Simulation summary

Formula; Space group; Method; Result; experiment
Hf2ON2; Pnma; DFT (r2SCAN); "mass density 12.13 g/cm3; energy above the convex hull of competing phases 113 meV per atom; E_coh 7.39 eV/atom"; -
Sc2MnO4; Fd-3m, no. 227; r2SCAN+U; "mass density 4.01 g/cm3; energy above the convex hull of competing phases 0 meV per atom"; -
ZrNa2O3; Fddd, no. 70; DFT (r2SCAN); "mass density 4.17 g/cm3; energy above the convex hull of competing phases -109 meV per atom; E_coh 5.53 eV/atom"; ZrNa2O3 (hexagonal): density 4 g/cm³
GaMo2Si3; P4mm, no. 99; DFT (r2SCAN); "mass density 6.92 g/cm3; energy above the convex hull of competing phases 69 meV per atom; E_coh 5.01 eV/atom; DOS at the Fermi level 0.39 per eV per atom"; -
BiAg5F8; I-4m2, no. 119; DFT (r2SCAN); "mass density 7.21 g/cm3; energy above the convex hull of competing phases 7 meV per atom; E_coh 3.26 eV/atom"; -
LiBiMg7Sn3O16; P1; DFT (r2SCAN); "mass density 5.08 g/cm3; energy above the convex hull of competing phases 15 meV per atom"; -
CdCl2; P-3m1, no. 164; r2SCAN+rVV10; "mass density 4.11 g/cm3; energy above the convex hull of competing phases -121 meV per atom; E_coh 2.75 eV/atom"; "CdCl2 (C19, R-3m): density 4.049 g/cm³; CdCl2 (R-3m): cohesive energy 2.57 eV per atom (heats of formation)"
ordered Mg0.8Cd0.2Te; I-4, no. 82; DFT (r2SCAN); "mass density 4.13 g/cm3; energy above the convex hull of competing phases 2 meV per atom; E_coh 2.89 eV/atom"; -
macedonite (TiPbO3); -; r2SCAN+rVV10; "mass density 7.96 g/cm3; energy above the convex hull of competing phases -40 meV per atom; E_coh 5.91 eV/atom"; density 7.9 g/cm³ (single crystal)
Gd3Si2O6Cl5; C2/m; DFT (r2SCAN); "mass density 4.16 g/cm3; energy above the convex hull of competing phases 2 meV per atom; E_coh 5.86 eV/atom"; -
Sc2RuPd; Pmma; DFT (r2SCAN); "mass density 7.28 g/cm3; energy above the convex hull of competing phases 30 meV per atom; E_coh 5.43 eV/atom; DOS at the Fermi level 0.31 per eV per atom"; -
Na8SnGe7O12; R3; DFT (r2SCAN); "mass density 4.03 g/cm3; energy above the convex hull of competing phases 124 meV per atom; E_coh 4.16 eV/atom"; -
Pt4Zr3As4; P-43m, no. 215; DFT (r2SCAN); "mass density 9.81 g/cm3; energy above the convex hull of competing phases 135 meV per atom; E_coh 5.56 eV/atom"; -
CdLi2Cl4; Fd-3m, no. 227; r2SCAN+rVV10; "mass density 3.00 g/cm3; energy above the convex hull of competing phases 34 meV per atom; E_coh 3.20 eV/atom"; -
CuLa3SiSe7; P63, no. 173; r2SCAN+rVV10; "mass density 5.81 g/cm3; energy above the convex hull of competing phases -58 meV per atom; E_coh 5.08 eV/atom"; density 5.836 g/cm³ (hexagonal, calculated from X-ray cell)
Al6RbO2N5; P-4m2, no. 115; r2SCAN+rVV10; "mass density 3.65 g/cm3; energy above the convex hull of competing phases 82 meV per atom; E_coh 5.71 eV/atom"; -
Be2LiBO4; I-4, no. 82; DFT (r2SCAN); "mass density 3.00 g/cm3; energy above the convex hull of competing phases 90 meV per atom; E_coh 6.02 eV/atom"; -
Ni9Au2O13; Pm; DFT (r2SCAN); "mass density 7.65 g/cm3; energy above the convex hull of competing phases 30 meV per atom; E_coh 4.56 eV/atom; DOS at the Fermi level 0.19 per eV per atom"; -
Zr4Ge5As; Cmcm, no. 63; DFT (r2SCAN); "mass density 7.13 g/cm3; E_coh 5.28 eV/atom; DOS at the Fermi level 0.275 per eV per atom"; -
Cs2TcO3F3; P3m1; r2SCAN+rVV10; "mass density 4.86 g/cm3; energy above the convex hull of competing phases -73 meV per atom; E_coh 4.55 eV/atom"; -
CuI; Pnma, no. 62; vdW-DF3-opt2; "mass density 6.09 g/cm3; energy above the convex hull of competing phases 32 meV per atom"; CuI (F-43m): density 5.65 g/cm³ (298 K)
SiPN3; Cc, no. 9; DFT (r2SCAN); "mass density 2.99 g/cm3; energy above the convex hull of competing phases 8 meV per atom; E_coh 5.30 eV/atom"; -
Ru4Sc4Ba; I4/mmm, no. 139; DFT (r2SCAN); "mass density 6.67 g/cm3; energy above the convex hull of competing phases 195 meV per atom; E_coh 5.12 eV/atom; DOS at the Fermi level 0.61 per eV per atom"; -
PdTeS; P3m1, no. 156; r2SCAN+rVV10; "mass density 7.23 g/cm3; energy above the convex hull of competing phases 54 meV per atom; E_coh 3.63 eV/atom; DOS at the Fermi level 0.38 per eV per atom"; -